compound; symmetry; case; functional; remark; formation enthalpy [eV]
NiCu2; P-3m1; neutral B interstitial, 27-atom cell, Cu-rich; HSE06; doubtful: it includes the strain energy of another functional's geometry; 0.55